Calculations on intermetallic DyMg$_{2}$Ir$_{3}$ (P-3m1) with DFT (PBEsol) (remark: 4f moments left out) yield a net magnetization of 0.0 μB per atom. With r²SCAN+rVV10, we obtain for zinc bismuth antimonide (ZnBiSb) (P4$_{1}$2$_{1}$2) a formation energy per atom of 0.0 eV per atom. Calculations on intermetallic TaNb$_{2}$Sn (P4$_{2}$/mmc) with r2SCAN meta-GGA yield a theoretical density of 10.83 g/cc, an energy relative to competing phases of -2 meV/atom, an E$_{coh}$ of 6.20 eV per atom and a density of states at the Fermi level of 1.07 per eV per atom. With r2SCAN meta-GGA, we obtain for hafnium zirconium oxide (Hf$_{3}$ZrO) (Cm) an average interband ε$_{2}$ from 800 to 2500 nm of 36.8, an average 700–1350 nm optical absorption per particle volume for a small spherical nanoparticle in water of 4.7 μm² per μm³ and an average 400–700 nm optical absorption per particle volume for a small spherical nanoparticle in water of 13.6 μm² per μm³.